With HSE06, we obtain for V_Si near the fully strained Si0.75Ge0.25/Si(001) heterointerface (3.4 Å into the Si from interface 1, at a site bonded to 4 Si) (remark: one site in one model; one charge is only metastable; this method missed its lab check) a Franck–Condon (vertical) charge transition level, +2 → +1, above the Si0.75Ge0.25 valence band edge of -0.07 eV, an ionic relaxation energy in charge state +1 after a vertical transition from charge state +2 of 0.09 eV, a Franck–Condon (vertical) charge transition level, +1 → +2, above the Si0.75Ge0.25 valence band edge of -0.26 eV, an ionic relaxation energy in charge state +2 after a vertical transition from charge state +1 of 0.10 eV and an offset ΔQ of the potential energy minima in the configuration coordinate diagram, +2/+1 of 2.3 amu^½ Å.
With HSE06, we obtain for a germanium dangling bond with three silicon neighbors near the interface between SiO2 and relaxed Si0.75Ge0.25(001) (0.6 Å into the Si0.75Ge0.25 from interface 2) (remark: one site in one model; one charge is only metastable; this method failed its lab check on Si and SiC) a Franck–Condon (vertical) charge transition level, +1 → 0, above the Si0.75Ge0.25 valence band edge of 0.04 eV, an ionic relaxation energy in charge state 0 after a vertical transition from charge state +1 of 0.27 eV and an offset ΔQ of the potential energy minima in the configuration coordinate diagram, +1/0 of 3.1 amu^½ Å.